Simulation summary

Boltzmann equation in PET-MAD, on a structure that the potential relaxed and DFT didn't, with Zn's mass set to 24.3 run on tetragonal ordered Mg0.5Zn0.5Se (I-42d), temperature: 300, mass of: Zn, mass: 24.3 finished: mean lattice thermal conductivity at 300 K by the Boltzmann equation in a learned potential, with one element's mass changed = 22.13 W/(m K), lattice thermal conductivity in its best direction at 300 K by the Boltzmann equation in a learned potential, with one element's mass changed = 22.44 W/(m K), lattice thermal conductivity in its worst direction at 300 K by the Boltzmann equation in a learned potential, with one element's mass changed = 21.52 W/(m K), ratio of the best direction's lattice thermal conductivity to the worst's at 300 K by the Boltzmann equation in a learned potential, with one element's mass changed = 1.04, mean lattice thermal conductivity with one isotope of each element at 300 K by the Boltzmann equation in a learned potential, with one element's mass changed = 23.76 W/(m K), mean width of the phonons, as a share of their frequency, at 300 K by the Boltzmann equation in a learned potential, with one element's mass changed = 0.72 %